First-principles data

Crystal, Case, Functional, Remark, Etch product desorption energy [eV]
amorphous Al2O3 with an unpassivated surface, "reaction Al(CH3COO)3* + 3 H* (on O) → Al vacancy holding 3 H + Al(CH3COO)3(g) at a top Al atom (originally bonded to 3 O), simulation cell with a 1.11 nm² cross-section parallel to the surface", ωB97M-V//r2SCAN+rVV10, not checked against measurements; one patch of a glass that a learned potential made, 4.25
five-coordinate site of ScF3(100), "reaction ScI* + 2 F* → Sc vacancy + ScF2I(g) at a top Sc atom (originally bonded to 5 F), simulation cell with a 1.62 nm² cross-section parallel to the surface", RPBE//r2SCAN+rVV10, not checked against measurements; the vacancy's form may be peculiar to r2SCAN+rVV10, 4.48
(111) facet of BaF2, "reaction Ba* + 2 F* → Ba vacancy + BaF2(g) at a top Ba atom (originally bonded to 7 F), simulation cell with a 1.48 nm² cross-section parallel to the surface", r2SCAN+rVV10, not checked against measurements, 5.99
"fluorinated ZnO(10-10) in the wurtzite structure, 11.9×10¹⁴ F/cm²", "reaction ZnBr* + F* → Zn vacancy + ZnFBr(g) at a top Zn atom (originally bonded to 4 F and 1 O), simulation cell with a 1.34 nm² cross-section parallel to the surface", ωB97M-V//r2SCAN+rVV10, "not checked against measurements; the surface is metastable, as it has a lower form", 2.57
fluorinated m-ZrO2(-111) with 18.0 F/nm², "reaction Zr(hfac)2* + 2 F* → Zr vacancy + ZrF2(hfac)2(g) at a top Zr atom (originally bonded to already come out onto the surface, 6.4 Å from its site, and has 6 F), rebuilt surface geometry, in-plane cell area 1.33 nm²", HSE06-D3(BJ)//r2SCAN+rVV10, "not checked against measurements; crowded by its periodic images; the surface has many rebuilt forms, and lower ones may exist; the surface is metastable, as it has a lower form", 2.99
LaF3(0001), "reaction LaCl* + 2 F* → La vacancy + LaF2Cl(g) at a top La atom (originally bonded to 9 F), 1.33 nm² cell", ωB97M-V//r2SCAN+rVV10, not checked against measurements, 6.71
β-ZrF4(-111) surface, "reaction Zr(C2H5)2* + 2 F* → Zr vacancy + ZrF2(C2H5)2(g) at a top Zr atom (originally bonded to 6 F), simulation cell with a 1.80 nm² cross-section parallel to the surface", rev-vdW-DF2//r2SCAN+rVV10, not checked against measurements, 1.70
CoCl2(10-14), "reaction Co(NMe3)2* + 2 Cl* → Co vacancy + CoCl2(NMe3)2(g) at a top Co atom (originally bonded to 5 Cl), 1.49 nm² cell", HSE06-D3(BJ)//r2SCAN+rVV10, not checked against measurements, 1.75
amorphous HfO2 with 6.7 F per nm², "reaction HfH3* + F* → Hf vacancy + HfH3F(g) at a top Hf atom (originally bonded to 5 F and 1 O), 1.19 nm² cell", r2SCAN+rVV10, "not checked against measurements; one patch of a glass that a learned potential made; the surface is metastable, as it has a lower form", 4.90
surface-fluorinated rutile-type SnO2(110) with an areal F density of 9.3 nm⁻², "reaction SnH* + 3 F* → Sn vacancy + SnHF3(g) at a top Sn atom (originally bonded to 5 O and 1 F), simulation cell with a 1.29 nm² cross-section parallel to the surface", r2SCAN+rVV10, not checked against measurements; a state may be metastable; sensitive to the slab's thickness, 5.60
(11-20)-oriented α-AlF3, "reaction Al(py)* + 3 F* → Al vacancy + AlF3(py)(g) (py = pyridine) at a top Al atom (originally bonded to 5 F), simulation cell with a 1.39 nm² cross-section parallel to the surface", HSE06-D3(BJ)//r2SCAN+rVV10, not checked against measurements, 3.97
fluorinated β-phase Ga2O3(010) with 11.6 F per square nanometre, "reaction Ga(HCOO)2* + F* → Ga vacancy + GaF(HCOO)2(g) at a top Ga atom (originally bonded to 3 F and 2 O), simulation cell with a 1.37 nm² cross-section parallel to the surface", HSE06-D3(BJ)//r2SCAN+rVV10, "not checked against measurements; the surface is metastable, as it has a lower form", 5.33